AcKPb$_{2}$Se$_{4}$ in I4/mmm by DFT-PBEsol (remark: doubtful) → mean electronic dielectric constant ε$_{∞}$ 12.13, isotropically averaged refractive index n(λ → ∞) 3.484
LuMo$_{2}$Si$_{2}$ in I4/mmm by PET-OMat-S (machine-learned potential) → lowest ω$_{opt}$(Γ) (< 0 if imaginary) 86.92 cm^-1
HfPtSe$_{6}$Sn in R3, under biaxial strain of +1.2% in the (0001) plane by r2SCAN+D3(BJ) → computed band gap 0.8 eV
ferroelectric LiNbO$_{3}$, under biaxial strain of +1% in the (0001) plane by DFT-r2SCAN → lattice parameter a 5.189 angstrom, unit-cell parameter c 13.81 angstrom, theoretical density 4.575 g/cm^3, mean NN distance 1.921 angstrom, shortest Li–X distance (X in the first shell) 2.081 angstrom, distance from lithium to the furthest atom in its first coordination sphere 2.249 angstrom; vs observed: unstrained LiNbO3 (R3c): a = 5.148, c = 13.863 Å (hexagonal axes); unstrained LiNbO3 (trigonal, R3c): density = 4.64 g/cm³ (X-ray density)
L12 AgPt$_{3}$, under uniaxial strain of +2% in the [110] direction, other dimensions fixed by DFT-HSE06 → computed band gap 0.0 eV
BiOS$_{2}$Sb in P4/nmm, under biaxial strain of -3% in the (001) plane by SevenNet-l3i5+D3(BJ) (machine-learned potential) (remark: without LO-TO splitting) → top zone-centre optical mode 518 cm^-1
RuAgGaAl in F-43m by optB88-vdW → volume per atom 15 Å^3/atom
ordered Si$_{0.5}$Ge$_{0.5}$ in P3m1, under biaxial strain of +3% in the (0001) plane by DFT-r2SCAN → volume per atom 22 Å^3/atom